clean TiSi2(001) with the C54 structure, inhibitor layer of (dimethylamino)trimethylsilane (bound by SiMe3(NMe2) → SiC3H9* + C2H6N*), in-plane cell area 1.57 nm², areal density of 0.6 molecules/nm²; r2SCAN+rVV10 (remark: the slab has a lower form); mean length of the Si-Si bonds to the surface: 2.37 Å; mean fragment charge (Bader) for the largest adsorbed piece of a molecule: -0.14 e; inhibitor-induced change in the dipole moment of the cell, relative to the uninhibited surface, positive if its positive end points away from the surface: 0.50 e Å